Calculated properties

According to r²SCAN+rVV10, TiOF2 (space group P4/mbm, #127) has a net magnetic moment μ of 0.00 μB/atom. According to PBE, lithium copper sulfide (LiCuS) (space group F-43m, #216) has a net magnetic moment μ of 0.00 μB/atom.